First-principles data

Calculations on the MoRu2Ni(100) surface (Imm2, No. 44) (film thickness 4.1 Å) with HSE06 (remark: doubtful) yield an electronic density of states near the Fermi level (within about 0.2 eV) of 0.704 states/eV per atom.